Simulation summary

At the PBEsol level, the (110) face of D03 GaFe3 (Fm-3m) (8.0 Å thick) shows an E_surf of 2.22 J/m2.